DFT results

SrGe₂Te₃ in Immm
functional: LDA
remark: doubtful
mean electron mass: 0.12 electron masses

Sr3MnN3 in Cmcm
functional: r²SCAN
mean electron mass: 0.90 electron masses

SnPt₂S₃Se₃ in P3m1, ε_biax = -1.6% in the (0001) plane
functional: LDA
mean electron mass: 0.46 electron masses

titanium orthosilicate in P2₁
functional: GAM
mean electron mass: 7.91 electron masses

PbGe₂Cl₆ in C2/m
functional: optB88-vdW
mean electron mass: 0.52 electron masses

Sr₂ZrTiO₆ in P4/mmm
functional: AM05+U
remark: doubtful
mean electron mass: 0.72 electron masses

zinc aluminate spinel, under uniaxial strain of +0.5% in the [110] direction
functional: HSE
mean electron mass: 0.36 electron masses

CH6BF4N3 in R3m, at 3 GPa
functional: r2SCAN+D3(BJ)
mean electron mass: 2.12 electron masses

C₇H₅IO₂ in P2₁, at 1.5 gigapascals
functional: vdW-DF
remark: doubtful
mean electron mass: 4.12 electron masses

HgMg₂S₂Se in R3m
functional: vdW-DF-cx
mean electron mass: 0.13 electron masses

SrLa2PbO6 in R-3
functional: r²SCAN
mean electron mass: 0.65 electron masses

Cs2YbBrCl3 in Cmcm
functional: GGA-PBEsol
mean electron mass: 0.38 electron masses

zinc oxide in P3m1, ε_biax = +1.2% in the (0001) plane
functional: BLYP
mean electron mass: 0.15 electron masses
observed: unstrained ZnO (hexagonal, P63mc): electron mass = 0.27 m_e (300 K)

SrCF in C2/m, under biaxial strain of -4.5% in the (001) plane, other dimensions fixed
functional: WC
mean electron mass: 0.75 electron masses

CH6N4O4 in P21/c, at 2 GPa
functional: rVV10
remark: doubtful
mean electron mass: 4.51 electron masses

KAlTe₂ in P4₂/m, ε_biax = +1.5% in the (001) plane
functional: HSE
mean electron mass: 0.73 electron masses